We ran PW6B95-D3(BJ)//ωB97X-D3(BJ) on the silylation channel of the gas-phase NbBr5 + Si2Cl6 reaction leading to Nb(SiCl3)Br4 + SiBrCl3 (remark: not checked against measurements) and found that its activation enthalpy at 298 K (from separated reactants, singlet path) is 148.1 kJ/mol.
We ran ωB97M-V/SMD//B3LYP-D4 on the aqueous oxidation of the Si-H bond of Si(OSiH3)(SiH3)2-H (a cluster model of silicon's native oxide) by H2O2 with F⁻ (stepwise oxidation mechanism, with 3 additional explicit waters, etchant as a preformed complex at 1 M) (remark: this method missed its lab check) and found that its Gibbs energy of the reactant complex relative to the separated reactants (25 °C) is 27.0 kJ/mol, its Gibbs energy of the first transition state relative to the separated reactants (Si-O forms and 2 H transfers, 25 °C) is 53.9 kJ/mol, its Gibbs energy of the intermediate relative to the separated reactants (adduct, 25 °C) is 41.2 kJ/mol, its Gibbs energy of the second transition state relative to the separated reactants (H-O forms, Si-H breaks, O-O breaks and H transfer, 25 °C) is 98.7 kJ/mol and its Gibbs energy of the product complex relative to the separated reactants (25 °C) is -418.1 kJ/mol.
When Cl grain-boundary diffusion in fcc Ir along the Σ5 (210)[001] symmetric tilt boundary is calculated with PBEsol (remark: the same calculation in r2SCAN missed its lab check), the segregation energy from its most stable site in bulk Ir (negative if bound) is -1.85 eV.
When an S atom (in SH; bonded to H, and to Zn of the surface) of the adsorbed product of the step OH* + H2S → SH* + H2O on hydroxylated wurtzite ZnO(0001), with 5.6 bridging OH per nm² (coverage 0.92 per nm²) is calculated with PBEsol ΔSCF on r²SCAN+rVV10 geometries (remark: not checked against measurements; the slab has an unscreened polarization field; the product may have lower forms), the core-level S 2p3/2 binding-energy shift (relative to S bonded to 2 H in gaseous H2S) is -5.25 eV.
When the band of the antisymmetric C-H stretch of CH2 bonded to C and Ru (2 modes per cell) at the reacting site after the step O-H* + Ru(EtCp)(dmpd) → O-Ru(dmpd)* + EtCpH (dmpd = 2,4-dimethylpentadienyl) on α-cristobalite SiO2(101) surface with 4.9 single silanol groups per nm² (slab model with a cell area of 1.6 nm²) is calculated with r²SCAN+rVV10 (remark: such values missed their lab check in r2SCAN+rVV10; the product may have lower forms), the harmonic wavenumber of the band's lowest mode is 3145 cm-1 and the harmonic wavenumber of the band's highest mode is 3159 cm-1.
We ran r2SCAN on an O atom (bonded to 2 In and 2 Zn; 2.76 Å from the defect) at an O vacancy (charge 0; the missing O was bonded to 2 In and 2 Zn; nearest metals In at 1.9 Å, In at 1.9 Å, Zn at 2.2 Å, Zn at 2.3 Å and Ga at 3.4 Å) in a-InGaZnO4 model prepared by cooling at 3 K/ps (remark: not checked against measurements; a learned potential made the glass; with the core hole its sign may differ) and found that its initial-state O 1s binding-energy shift (relative to its element's mean in the defect-free film) is 0.35 eV and its initial-state O 1s binding-energy shift (relative to the same atom without the defect) is 0.27 eV.
We ran r²SCAN+rVV10 on rev-vdW-DF2 geometries on an ordered monolayer of the thiol C18H38S (R-SH → RS* + ½ H2, R = octadecyl) on bare CoSi2(111), ending in a Si-Co-Si trilayer (remark: this kind of calculation missed its lab check) and found that its packing density with the lowest energy per molecule (out of 3.28, 4.1 and 5.47) is 3.28 molecules/nm².
We ran DD-RSH-CAM on interstitial Cl (Cl_{i}) in Ge4SeS3 (P-1) (atomically ordered alloy) (remark: this charge state isn't settled) and found that its distance from the Cl atom to its nearest neighbour, Ge (charge +1) is 2.12 Å and its distance from the Cl atom to its nearest neighbour, Ge (charge -1) is 2.22 Å.